r2SCAN ΔSCF on r2SCAN+rVV10 geometries gives a Si atom (in H8NSi3; bonded to 2 H and N, and to O of the surface) of reacted trisilylamine (split into H8NSi3 (on Ga and O) and H (on Ga)) on bare β-Ga2O3(010) (coverage 0.73 per nm²) (remark: its lab check passed, but had no case like this; the surface is metastable, as it has a lower form; other products may be lower) an EB(Si 2p3/2) (adsorbate-free surface E_vac = 0, calibrated to one experimental line) of 107.93 eV.
harmonic transition-state theory on RPBE//rev-vdW-DF2 predicts that SiF₂N(CH₃)₂(a) → N(CH₃)₂(a) + SiF₂(a) at the Si-terminated Mo₅Si₃(110) surface has a log10 k_fwd (s⁻¹) at 200 °C of 9.0, a log10 k_fwd (s⁻¹) at 300 °C of 9.9, a log10 k_fwd (s⁻¹) at 400 °C of 10.5 and a log10(k_rev/s⁻¹) at 300 °C, per site at unit coverages of 6.2.
r²SCAN predicts that GaP (F-43m) with Cd on 1.56% of the Ga sites (3.9×10²⁰ cm⁻³) (periodic array of neutral dopants, at the undoped r2SCAN lattice, no spin-orbit coupling) (remark: the same calculation in HSE06 missed its lab check) has a hole optical mass from rigid-band filling of the pure host to the same carrier concentration of 0.440 mₑ and a bare plasma frequency ωp of the pristine host under rigid-band p-type doping to the same carrier density of 1.10 eV.
LC-ωPBE-D3(BJ)/SMD//B3LYP-D4 gives the aqueous cleavage of the Si-Br bond of Si(SiH3)3-Br (a cluster model of silicon after a halogen's etch) by F⁻ (no further explicit waters, etchant at 1 mol/L, direct path with no adduct) (remark: this method missed its lab check; no saddle was found, so a constrained structure stands in for it; with so few waters the separated reactants lie too high, so the etchant seems too reactive) a free energy of activation (ΔG‡) measured from the separate reactants for replacing the Si-Br bond with Si-F at 25 °C of 24.1 kJ/mol.
r2SCAN+rVV10 predicts that the polar orthorhombic Pca2_1 phase of ZrO₂ with 12.5% of its cations replaced by Al clustered on neighbouring sites and 3.12% of its O sites vacant for charge compensation (σ = 0, Zr₂₈Al₄O₆₂ supercell) has a volume/cation of 33.15 Å3 and a mean displacement of the anions along the polar axis from the cubic fluorite positions of 0.222 Å.
HSE06 ΔSCF on r2SCAN+rVV10 geometries predicts that an N atom (bonded to O and Si of the surface; accepting an H bond from O) of adsorbed atomic N on amorphous SiO2 with 4.1 OH per nm² (coverage 0.69 per nm²) (remark: not checked against measurements; one small patch, and a learned potential made the glass; the surface is metastable, as it has a lower form; a bond of the surface opens; less sure, as electrons probably drifted into a level that the hole pulls down; about the mean of a spin-split line) has a ΔBE(N 1s) vs. gas-phase NH₃ (reference N bonded to 3 H) of 0.54 eV.
PBEsol on HSE06 geometries predicts that interstitial H (charge -1; 4.9 Å into the GaN from the interface at the N face (000-1) of GaN; nearest its centre are H at 0.0 Å, Ga at 1.8 Å and Ga at 1.8 Å) in a stack of Al₂SiO₅-on-GaN heterostructure with (0001) substrate orientation (remark: atoms' shifts narrowly missed their lab check; one small model of the interface) has an average initial-state Ga 2p BE shift due to the defect for 2 atoms 1.8 Å from its center of -0.69 eV, a defect-induced Ga 2p BE shift in the initial-state approximation (one atom, 1.9 Å from the defect center) of -0.64 eV, an average initial-state N 1s BE shift due to the defect for 2 atoms 2.3 Å from its center of -0.55 eV, a mean initial-state N 1s core-electron binding energy shift (ΔCEBE) induced by the defect on 3 atoms lying 2.4 Å from its centre, the lower in value of 2 classes at that radius of -0.76 eV, an initial-state N 1s core-electron binding energy shift (ΔCEBE) induced by the defect on one atom lying 2.4 Å from its centre, the higher in value of 2 classes at that radius of -0.46 eV and a defect-induced Ga 2p BE shift in the initial-state approximation (one atom, 2.6 Å from the defect center) of -0.34 eV.
r2SCAN molecular dynamics predicts that one impact of a neutral 50 eV Ar atom on pristine tungsten (110) surface (target at 0 K, bombarded at 55° to the normal, line of incidence 1.28 and 1.59 Å from two W atoms in the top surface plane, when the incident particle experiences the largest force) (remark: one trajectory, not a mean) has a force F exerted on the projectile of 50.4 eV/Å, a projectile distance to the closest tungsten atom of 1.63 Å, a depth of the projectile relative to the highest host atom (positive below, negative above) of -1.53 Å and a projectile KE of 35.29 eV.
HSE06 ΔSCF on r2SCAN geometries gives an O atom (neighbours Ga at 1.95 Å (which has 4 O), Ga at 1.95 Å (4 O), In at 2.25 Å (5 O), Zn at 2.32 Å (4 O); 1.58 Å from the defect) at an O vacancy (charge +2; the missing O was bonded to 1 In, 1 Ga and 1 Zn; nearest metals Ga at 1.9 Å, Zn at 2.1 Å, In at 3.0 Å, In at 3.1 Å and In at 3.4 Å) in amorphous In-Ga-Zn-O (In:Ga:Zn = 1:2:1) (remark: not checked against measurements; a learned potential made the glass; the structure isn't a minimum in HSE06; includes a lasting rearrangement of the glass; without the cell's charged background, about 0.2 eV higher per unit of positive charge) an O 1s binding energy relative to the average for oxygen in the defect-free film of 1.10 eV.
ωB97X-D3(BJ) predicts that the transition state of the gas-phase addition W((CH3)3CN)2(N(CH3)2)2 + HCl → W((CH3)3CNH)((CH3)3CN)(N(CH3)2)2Cl (singlet pathway) has a r_H–Cl (breaking bond) of 1.49 Å, a H–Cl Mayer BO (bond being broken) of 0.64, an incipient W–Cl bond distance of 3.83 Å, a Mayer bond order of the developing tungsten–chlorine bond of 0.10, an incipient H–N bond distance of 1.40 Å and a Mayer bond order of the developing hydrogen–nitrogen bond of 0.28.
r2SCAN+rVV10 predicts that a single Al adatom at an A step (with a square microfacet) of Ag(111) (remark: this method missed its lab check on metal adatoms; the adatom is metastable, as it's lower once it enters or rearranges the surface) has an adsorption energy at the step foot, relative to the free atom (negative = bound) of -3.625 eV.
HSE06+D3(BJ)//r2SCAN+rVV10 predicts that a 6-atom W cluster on bare monoclinic WO3(001) (unreacted with the surface) (remark: the same calculation in r2SCAN+rVV10 missed its lab check; rests on an intact structure that is metastable against reacting with the surface; the program warned about an electronic state; the flat form isn't level) has a heaped or upright form energy, taken relative to the flat-lying form of -2.44 eV.
DD-PBE0 predicts that chlorine substituting for oxygen in amorphous gallium zinc oxide with Ga:Zn = 1:1 (remark: a learned potential made the glass; not checked against measurements; a lower hop is often missed; one hop doesn't show how mobile it is) has a site-to-site standard deviation of the lowest single-hop migration barrier of Cl in charge state +1 of 0.57 eV.
ωB97M-V//ωB97X-D3(BJ) predicts that the gas-phase ligand exchange Ti(N(CH3)2)2Cl2 + SiH2Cl2 → Ti(N(CH3)2)Cl3 + SiH2ClN(CH3)2 has an Eckart tunnelling factor κ at 100 °C for the highest TS of 1, an Eckart tunnelling factor κ at 200 °C for the highest TS of 1, an Eckart tunnelling factor κ at 300 °C for the highest TS of 1 and an Eckart tunnelling factor κ at 400 °C for the highest TS of 1.
r2SCAN+rVV10//rev-vdW-DF2 gives CH₃CH(CH₃)OH(ads) → CH₃CH(CH₂)OH(ads) + H(ads) on acetylacetonate-covered Ir(111) (3.1 ligands/nm²) (1.61 nm² cell, acac: acetylacetonate) (remark: the same calculation in rev-vdW-DF2 missed its lab check on clean surfaces' barriers; the layer has a lower arrangement that the search missed; the layer rearranges into a higher form than its reference, and a lower one may exist; the search may have missed a lower arrangement of the layer) an Ea from the adsorbed reactant of 1.38 eV and an apparent activation energy relative to the gas-phase reactant of 0.58 eV.
r2SCAN on r2SCAN+rVV10 geometries predicts that an S atom (bonded to H and C, and to Zn of the surface) of intact adsorbed EtSH on fluorinated wurtzite ZnO(10-10) (F coverage 11.9 nm⁻²) (adsorbed at a surface density of 0.75 × 10¹⁴ per cm²) (remark: the surface is metastable, as it has a lower form; a bond of the surface opens) has a Bader charge on S in the ground state of -0.02 e, a net Bader charge of the core-ionized sulfur atom, core-hole charge included of -0.07 e and a ΔN_Bader of the adsorbate (core-hole state minus ground state, overestimates charge transfer) of 0.23.
PBE0-D3(BJ) on r2SCAN+rVV10 geometries gives the reaction Si-Si + NH3 → Si-NH2 + H-Si of one molecule with one Si-Si bond in SiOₓ (amorphous, x = 1.75, cell formula Si₄₀O₇₀) (one 2.3 Å bond picked to give a low product, attacked Si with 3 O + 1 Si and leaving Si with 3 O + 1 Si at 110°/110°/111° to the bond) (remark: the glass is a bond-switching model) a computed supercell bandgap at the Γ point prior to insertion of the molecule of 6.37 eV, a computed Γ-point band gap of the supercell in the pre-reaction complex of 6.32 eV, a computed HOMO–LUMO gap of the transition-state cell at Γ of 6.31 eV and a computed Γ-point band gap of the product supercell of 6.33 eV.
rev-vdW-DF2 predicts that CH₃CH(CH₃)OH(ads) → CH₃CH(CH₃)O(ads) + H(ads) on Mo(110) at a CH₂CHCHCH₂ precoverage of 1.8 nm⁻² (surface cell area 1.12 nm²) (remark: the layer has a lower arrangement that the search missed) has an O–H distance in the transition state, breaking bond of 1.16 Å, a TS imaginary mode frequency with a frozen slab (absolute value) of 902 cm^-1, a net atomic Bader charges summed over the adsorbate in the transition state of -0.38 e and a zero-point energy correction to the forward activation energy of -0.17 eV.
PBEsol on HSE06 geometries gives W on Hf's site next to Y on Zr's site in HfZrO4 in Pc (polar orthorhombic phase, Hf and Zr in alternate (001) planes, charge -1, spin 1, about C1 symmetry, nucleus: W with 7 O at 1.96 to 2.28 Å, part of the defect and with the most spin) (remark: transition-metal guests' couplings missed their lab check; the orbital term is left out, and may be large; the isotropic part lacks core polarization) a dipolar hyperfine constant T(¹⁸³W) (A∥ = A_iso + 2T) of 9.11 MHz.
ωB97M-V/C-PCM//B3LYP-D4 predicts that the hydrolytic scission of the Si–O linkage of Si(NH₂)(OH)₂-OSiH₃, a molecular model of silicon oxynitride, facilitated by NH₃ in aqueous medium (3 additional explicit water molecules, 1 M etchant, associative mechanism) (remark: this method missed its lab check; the change with temperature is unreliable; probably overstates the barrier, as another protonated group would leave first) has a log10 of the reaction rate per bond in 1/s from the Eyring equation at 80 °C with 1 M etchant of 0.4.
r2SCAN+rVV10 gives a neutral Bi atom on Si's site in clean Si(001)-2x1 with its in-plane lattice constant changed by −1.5% (2.29 nm² surface cell) (remark: the reference's carrier lies at the surface, so it depends on that one's depth) an average distance from the bismuth atom in the uppermost atomic layer to the host atoms bonded to it of 2.71 Å, a d_mean of the Bi–host bonds, Bi in the 2nd atomic layer of 2.68 Å, a d̄(Bi–host), third layer, inter-row site of 2.65 Å, a d̄(Bi–host), third layer, under-row site of 2.83 Å, a mean nearest-neighbour Bi–host distance in the fourth atomic layer, between dimer rows of 2.64 Å and a ⟨d(Bi–host)⟩, layer 4, under a dimer row of 2.62 Å.
HSE06 on r2SCAN geometries gives Mg-substituted GaSb (F-43m, Ga-site dopant fraction 6.25%, dopant concentration 1.1×10²¹ cm⁻³) (ordered neutral dopants, r2SCAN+rVV10 lattice parameters of the pristine host, spin-orbit coupling neglected) (remark: not checked against measurements) a conduction valley offset ΔEL from the band edge (undoped host) of 0.178 eV, a L-valley energy shift with respect to the CB edge due to doping of -0.039 eV, a conduction valley offset ΔEΔ from the band edge at k/kX = 0.81 in the undoped crystal of 0.527 eV and a Δ(E_valley − Ec), doped minus undoped, for the CB valley at 0.81 of Γ→X of -0.063 eV.
ωB97M-V/C-PCM//B3LYP-D4 predicts that the aqueous cleavage of the Ge-O bond of Ge(GeH3)3-OH (a cluster model of germanium) by OH⁻ (3 additional explicit water molecules, 1 M etchant, associative mechanism) (remark: this method missed its lab check; no saddle was found, so a constrained structure stands in for it) has an activation free energy from the separated reactants to the first transition state (Ge–O bond formation) at 25 °C of 44.3 kJ/mol.
binary-encounter-Bethe (BEB) theory on G0W0 levels//ωB97X-D3(BJ) predicts that gaseous Al(OH) (name: hydroxoaluminium) (remark: this method missed its lab check) has a σ_max (total electron-impact ionization) of 5.59 Å².